DFT results

Formula; System; Theory; Remark; Result
amorphous-phase Na2Si2O5; one H2 molecule, at one cell's bottleneck, in a ring of 2 Na, 3 Si and 5 O atoms, centred 2 Å from the nearest atom of the undisturbed glass, closest contact H to O 2.15 Å; r2SCAN on r2SCAN+rVV10 geometries; "not checked against measurements; a learned potential made the glass; a lower path may be missing"; "barrier to permeation (highest point of the easiest path through the glass, relative to the free gas) 0.87 eV; barrier to diffusion (highest point of the easiest path through the glass, relative to the lowest site) 0.95 eV"
amorphous Si44O66 cell representing SiOₓ at x = 1.5; one He atom, at one cell's bottleneck, in a ring of 10 Si and 9 O atoms, centred 2.55 Å from the nearest atom of the undisturbed glass, closest contact He to O 2.58 Å; rev-vdW-DF2 on r2SCAN+rVV10 geometries; "not checked against measurements; the glass is a bond-switching model"; "barrier to permeation (highest point of the easiest path through the glass, relative to the free gas) 0.04 eV; barrier to diffusion (highest point of the easiest path through the glass, relative to the lowest site) 0.08 eV"
amorphous-phase GeSe2; one H2O molecule, at one cell's bottleneck, centred 2.05 Å from the nearest atom of the undisturbed glass, closest contact H to Se 2.26 Å; PBE0-D3(BJ) on r2SCAN+rVV10 geometries; "not checked against measurements; a learned potential made the glass; a lower path may be missing"; "barrier to permeation (highest point of the easiest path through the glass, relative to the free gas) 0.23 eV; barrier to diffusion (highest point of the easiest path through the glass, relative to the lowest site) 0.74 eV"
amorphous-phase LaAlO3; one Kr atom; r2SCAN+rVV10; "not checked against measurements; a learned potential made the glass; in some cells a lower path may be missing, or what the saddle joins is unconfirmed, or the barrier is only a lower bound for its path"; "barrier to permeation (highest point of the easiest path through the glass, relative to the free gas, median over 5 cells) 4.43 eV; barrier to permeation with zero-point energy (highest point of the easiest path through the glass, relative to the free gas, median over 5 cells) 4.46 eV"
amorphous GeS2; one N2 molecule, at one cell's bottleneck, centred 2.5 Å from the nearest atom of the undisturbed glass, closest contact N to S 2.93 Å; rev-vdW-DF2 on r2SCAN+rVV10 geometries; "not checked against measurements; a learned potential made the glass"; "barrier to permeation (highest point of the easiest path through the glass, relative to the free gas) 0.49 eV; barrier to diffusion (highest point of the easiest path through the glass, relative to the lowest site) 0.78 eV"
amorphous-phase TiSi2O6; one NO molecule, at one cell's bottleneck, in a ring of 3 Ti, 4 Si and 7 O atoms, centred 2.12 Å from the nearest atom of the undisturbed glass, closest contact O to O 2.47 Å; rev-vdW-DF2 on r2SCAN+rVV10 geometries; "not checked against measurements; a learned potential made the glass; the search can miss sites where the gas takes an electron or reacts; the top is approximate, as no saddle converged"; "barrier to permeation (highest point of the easiest path through the glass, relative to the free gas) 0.98 eV; barrier to diffusion (highest point of the easiest path through the glass, relative to the lowest site) 1.37 eV"
normal-density amorphous SiO2 generated by bond switching; one Xe atom, at one cell's bottleneck, in a ring of 7 Si and 7 O atoms, centred 2.21 Å from the nearest atom of the undisturbed glass, closest contact Xe to O 2.74 Å; r2SCAN on r2SCAN+rVV10 geometries; "not checked against measurements; the glass is a bond-switching model"; "barrier to permeation (highest point of the easiest path through the glass, relative to the free gas) 2.63 eV; barrier to diffusion (highest point of the easiest path through the glass, relative to the lowest site) 2.75 eV"